Simulation summary

| formula | symmetry | system | theory | remark | result |
|---|---|---|---|---|---|
| chlorinated monoclinic HfO2(-111), with 2.3 terminal Cl and 6.9 bridging Cl per nm² | - | surface Cl atom (bonded to 3 Hf; 1.0 Å below the surface's top heavy atom; one of 3 alike) | r²SCAN on r²SCAN+rVV10 geometries | - | Bader charge of Cl (ground state) -0.65 e; Bader charge of Cl (with the core hole, counting its charge) 0.01 e |
| O(2×2)/Ru(0001) surface with hcp-site O at 1/4 ML coverage | - | Cl atom (bonded to 3 Ru of the surface) of reacted MoOCl4 (split into Cl3MoO (on O and Ru) and Cl (on Ru)), adsorbed at a surface density of 0.99 × 10¹⁴ per cm² | r²SCAN on r²SCAN+rVV10 geometries | other products may be lower | Bader charge of Cl (ground state) -0.39 e; Bader charge of Cl (with the core hole, counting its charge) 0.02 e; adsorbate's gain of Bader electrons with the core hole (which overstates the charge transfer) 0.66 |
| dehydrated a-SiO₂ (strained, exposed Si sites, 1.4 free OH nm⁻²) | - | Cl atom (in Cl3Si; bonded to Si; one of 3 alike) of reacted SiHCl3 (split into Cl3Si (on O) and H (on Si)), adsorbed at a surface density of 0.69 × 10¹⁴ per cm² | r²SCAN on r²SCAN+rVV10 geometries | one small patch, and a learned potential made the glass; the surface is metastable, as it has a lower form; other products may be lower | Bader charge of Cl (ground state) -0.73 e; Bader charge of Cl (with the core hole, counting its charge) 0.05 e; adsorbate's gain of Bader electrons with the core hole (which overstates the charge transfer) 0.08; range of the initial-state Cl 2p3/2 shifts over the like atoms (highest less lowest) 0.07 eV |
| a-InGaZnO₄ with OH coverage of 6.9 nm⁻² | - | Cl atom (bonded to Mo, and to Ga of the surface; accepting an H bond from O) of intact adsorbed MoO2Cl2, adsorbed at a surface density of 0.86 × 10¹⁴ per cm² | r²SCAN on r²SCAN+rVV10 geometries | one small patch, and a learned potential made the glass; the surface is metastable, as it has a lower form; partly dissociated, with a bond stretched by over 18%; at best metastable, as a reacted form is lower; a bond of the surface opens | Bader charge of Cl (ground state) -0.67 e; Bader charge of Cl (with the core hole, counting its charge) 0.03 e; adsorbate's gain of Bader electrons with the core hole (which overstates the charge transfer) 0.24 |
| clean (111) surface of iridium | - | Cl atom (bonded to 3 Ir of the surface; one of 2 alike) of reacted PCl3 (split into ClP (on Ir) and 2 × Cl (on Ir)), adsorbed at a surface density of 0.98 × 10¹⁴ per cm² | r²SCAN on r²SCAN+rVV10 geometries | other products may be lower | Bader charge of Cl (ground state) -0.36 e; Bader charge of Cl (with the core hole, counting its charge) 0.01 e; adsorbate's gain of Bader electrons with the core hole (which overstates the charge transfer) 0.67 |
| clean (111) surface of aluminum | - | Cl atom (bonded to Al of the surface) of the adsorbed product of the step HfCl4 → HfCl3* + Cl*, adsorbed at a surface density of 0.91 × 10¹⁴ per cm² | r²SCAN on r²SCAN+rVV10 geometries | the product may have lower forms | Bader charge of Cl (ground state) -0.81 e; Bader charge of Cl (with the core hole, counting its charge) -0.09 e; adsorbate's gain of Bader electrons with the core hole (which overstates the charge transfer) 0.39 |
| bare CoSi2(111), ending in a Si-Co-Si trilayer | - | Cl atom (bonded to Si and Co of the surface) of reacted SiMeCl3 (split into CH3Cl2Si (on Co and Si) and Cl (on Co and Si)), coverage 0.91 per nm² | r²SCAN on r²SCAN+rVV10 geometries | other products may be lower | Bader charge of Cl (ground state) -0.67 e; Bader charge of Cl (with the core hole, counting its charge) -0.10 e; adsorbate's gain of Bader electrons with the core hole (which overstates the charge transfer) 0.48 |
| Si(100)-(2×1), with one NH2 and one H on each dimer, and every NH2 on the same side of the row | - | Cl atom (bonded to Al; accepting an H bond from N) of intact adsorbed AlMe2Cl, coverage 0.85 per nm² | r²SCAN on r²SCAN+rVV10 geometries | - | Bader charge of Cl (ground state) -0.83 e; Bader charge of Cl (with the core hole, counting its charge) -0.03 e; adsorbate's gain of Bader electrons with the core hole (which overstates the charge transfer) 0.11 |
| one chlorine atom introduced into the amorphous Ti₄₂Si₈N₅₀ structure | - | in one cell, at the highest saddle of the easiest endless path, with nearby atoms Si 2.08, Ti 2.35, Ti 2.67, Ti 2.73 Å away | r2SCAN meta-GGA | a learned potential made the glass | Bader charge of Cl -0.85 e; rough partial volume of Cl 18.1 Å³; largest displacement of a host atom (one of Ti) 0.99 Å |
| clean (110) surface of molybdenum | - | Cl atom (bonded to 3 Mo of the surface) of the adsorbed product of the step MoOCl4 → MoOCl3* + Cl*, adsorbed at a surface density of 0.89 × 10¹⁴ per cm² | r²SCAN on r²SCAN+rVV10 geometries | the product may have lower forms | Bader charge of Cl (ground state) -0.61 e; Bader charge of Cl (with the core hole, counting its charge) -0.10 e; adsorbate's gain of Bader electrons with the core hole (which overstates the charge transfer) 0.57 |
| a-Si₃N₄ with 4.3 NH₂ sites and 4.3 NH sites per nm² of surface | - | Cl atom (bonded to Si; accepting an H bond from N; one of 2 alike) of intact adsorbed SiCl4, adsorbed at a surface density of 0.86 × 10¹⁴ per cm² | r²SCAN on r²SCAN+rVV10 geometries | one small patch, and a learned potential made the glass; the surface is metastable, as it has a lower form; a bond of the surface opens | Bader charge of Cl (ground state) -0.75 e; Bader charge of Cl (with the core hole, counting its charge) 0.00 e; adsorbate's gain of Bader electrons with the core hole (which overstates the charge transfer) 0.14 |
| Cu | Fm-3m | migration of the Cl interstitial, rate-limiting transition state for 3D diffusion, Cl adjacent to 4 Cu | r2SCAN meta-GGA | - | Bader charge of Cl -0.56 e; Bader volume of Cl 13.8 Å³ |